| compound | space group | system | theory | remark | result |
|---|---|---|---|---|---|
| tetragonal HfZr3NbN5 (1 1 0) surface | I4mm, tetragonal | 4.5 Å film | HSE06 | - | density of states within about 0.2 eV of the Fermi level 0.387 states/eV per atom |
| rhombohedral LiVSe2 (11-20) surface | R3m, rhombohedral | 10.1 Å film | HSE06 | - | calculated smallest direct gap 1.233 eV |
| kesterite Cu2ZnSnSe4 | I-4, tetragonal | Cl-for-Se substitution, 1 in 20 | r2SCAN | - | lattice constant a 5.704 Å; lattice constant c 11.43 Å; mean distance from the doped site to its 4 nearest neighbours 2.617 Å; change in volume per atom 0.602 % |
| K4CdCl6 | R-3c | neutral K vacancy (6-fold site), 44-atom cell, from the pure elements | LDA | doubtful: it includes the strain energy of another functional's geometry | formation energy 5.5 eV |